1. MnZrO₃ [#161]: r2SCAN atomic volume 12 Å³/atom
2. Ba₂NdAlO₅ [#4]: r²SCAN+rVV10 atomic volume 16 Å³/atom
3. Ti₈C₃N₄ [#166]: r2SCAN atomic volume 10 Å³/atom
4. Cs2ZnSnTe4 [I-42m]: r²SCAN+rVV10 atomic volume 38 Å³/atom